Calculated properties

Formula	Symmetry	System	Method	Result
LuAlTa2O8	P2, monoclinic	-	PBE	electron band mass 3.01 m₀
Rh3Ge	Pm-3m, cubic	constrained to the Pd3Ge lattice	PBE	elastic tensor component C44 71.57 GPa; ν_H 0.379; polycrystalline longitudinal sound velocity 4.454 km/s; aggregate shear-wave velocity V_S 1.965 km/s; elastic Debye temperature θ_D 266.6 K
Mo2S3Se	R3m	-	PBE+D3(BJ)	formation energy from the elements -0.92 eV atom⁻¹
InZnSiN3	Cc, monoclinic	(001)-plane biaxial strain: +1.2%	HSE06@PBE	calculated direct band gap 3.145 eV
MoSe2 (molybdenum diselenide)	-	2D form, +2.4% in-plane uniaxial strain perpendicular to the shortest lattice vector, other dimensions fixed	PBE	hole effective mass (harmonic mean over directions) 0.616 m₀; total energy per atom referenced to zero strain 5.998 meV atom⁻¹; uniaxial stress (tension positive) 2.362 N/m
PtPdNi2Ge4	Pm	+1.2% biaxial strain in the (001) plane	PBEsol	first-shell Ge bond distance (max.) 2.947 Å; perpendicular strain ε_⊥ along the (001) normal -1.259 %
WN (tungsten mononitride)	P6_3mc, hexagonal	-	PW91	density of electronic states g(E) within roughly 0.2 eV on either side of the Fermi level 0.686 states/eV per atom; average band velocity magnitude at E_F 3.928 10⁵ m/s
TaMoGeSi3	Amm2, orthorhombic	(001)-plane biaxial strain: +0.75%	PET-OMAD-S (machine-learned potential)	total energy per atom referenced to zero strain 1.826 meV atom⁻¹; average of the two in-plane principal stresses (tension taken as positive) 2.711 GPa
InAlO3	R3c, rhombohedral	-	HSE06	calculated direct band gap 3.869 eV
EuGeN2	P3m1, trigonal	+2.4% strain along the [1-100] axis, no transverse cell relaxation	PBEsol	average band velocity magnitude at E_F 0.933 10⁵ m/s; largest atomic spin magnetic moment 6.372 μ_B; total energy per atom referenced to zero strain 2.676 meV atom⁻¹; applied uniaxial stress (σ > 0 for tension) 2.396 GPa
PbMgI4	R-3m, rhombohedral	-	rev-vdW-DF2	density 5.469 g/cm³; average nearest-neighbor distance 2.978 Å; lattice constant a 5.957 Å; ⟨d_NN⟩ (Pb site, 2-fold coordination) 3.181 Å
ordered Si0.625Ge0.375	P-43m, cubic	(111)-plane biaxial strain: +1.2%	PBE	hole effective mass (harmonic mean over directions) 0.159 m₀; total energy per atom referenced to zero strain 3.622 meV atom⁻¹; average of the two in-plane principal stresses (tension taken as positive) 2.183 GPa